formula; space group; method; magnetic moment [μB per atom]
RuSi4P4; P1, #1; r2SCAN+rVV10; 0.00
AgBiO2; R-3m, #166; hybrid DFT (HSE06); 0.00